Simulation summary

compound	space group	theory	bulk modulus at 300 K (Reuss average, r2SCAN+U) [GPa]
Li2MnCl4	Fd-3m	r²SCAN+U, Reuss's bound at 300 K	29
Mn7O8	Fm-3m	r²SCAN+U, Reuss's bound at 300 K	141.1
NiMnH2F6	P21/c	r²SCAN+U, Reuss's bound at 300 K	24
MnU2O6	P42/mnm	r²SCAN+U, Reuss's bound at 300 K	127
Al8Mn3O18	R-3	r²SCAN+U, Reuss's bound at 300 K	240.4